{"formula": "WNb", "sg": "Pm-3m", "xc": "DFT (r2SCAN)", "remark": "without LO-TO splitting", "top zone-centre optical mode [cm^-1]": 234}